Computed values

C40 titanium disilicide(11-20) surface [P6222, no. 180] by r²SCAN → work function φ 3.80 eV; vs measured: TiSi2 (Fddd): work function 3.95 eV
CaGeZn(10-14) surface [P63/mmc, no. 194] by r²SCAN → work function φ 3.81 eV
CaGe2Rh2(001) surface [I4/mmm, no. 139] by LDA → work function φ 2.59 eV
Rh8Zn5B4 [Cmmm], (150) surface by r²SCAN → work function φ 4.35 eV
Ga2TbZn2(103) surface [I4/mmm, no. 139] by r²SCAN → work function φ 4.14 eV
Gd4C2I5 [Immm], (011) surface by r²SCAN → work function φ 3.75 eV
Zr2Pd [I4/mcm], (312) surface by r²SCAN+rVV10 → work function φ 3.88 eV
MoTcTi(101) surface [Cmcm, no. 63] by r²SCAN+rVV10 → work function φ 4.09 eV
Co2Nd5O12(11-1) surface [C2/m, no. 12] by r²SCAN → work function φ 4.50 eV
GdPt(210) surface [Pnma, no. 62] by r²SCAN+rVV10 → work function φ 3.41 eV
IrO16Ru7(010) surface [Immm, no. 71] by r²SCAN → work function φ 5.66 eV
lanthanum disilicide (LaSi2) [P6/mmm, no. 191], (10-11) surface plane by r²SCAN → work function φ 3.81 eV